First-principles data

According to r²SCAN, ScAuTi2O6 (I-42m) has an electron band mass of 0.55 m_0.
At the GGA-PBEsol level, Ni$_4$Cd$_3$Si$_3$ (Pm) (+0.8% (100) biaxial strain) shows a maximum first-shell bond length around cadmium of 3.145 Å and a lattice strain Δd/d$_0$ of the (100) planes of -0.943 %.
According to TPSS, IrHf$_2$VO$_8$ (Cmm2) (remark: doubtful: it includes the strain energy of another functional's geometry) has an enthalpy of formation of -2.51 eV/atom.
At the GGA-PBE level, Ca$_2$TiSiO$_6$ (P4/mmm) shows a frequency of the lowest Γ-point optical mode (negative values denote imaginary frequencies) of -138.9 cm⁻¹.
At the PET-OMat-S (machine-learned potential) level, CdZnTe2 (P-4m2) (-2.4% biaxial strain in the (110) plane) shows a frequency of the lowest Γ-point optical mode (negative values denote imaginary frequencies) of 41.71 cm⁻¹.
At the GGA-PBE level, Cd$_6$S$_3$Se$_2$Te (P31m) shows a V/N of 28.9 Å^3/atom.
At the LDA level, GaAlP$_2$ (P-4m2) shows a Voigt–Reuss–Hill shear modulus of 49.81 GPa, an E$_{VRH}$ of 126.4 GPa, a c$_{11}$ of 167.4 GPa, a c$_{12}$ of 38.35 GPa and a c$_{13}$ of 68.22 GPa.
According to GGA-PBE, Al3PSb2 (P3m1) has a V/N of 26.8 Å^3/atom.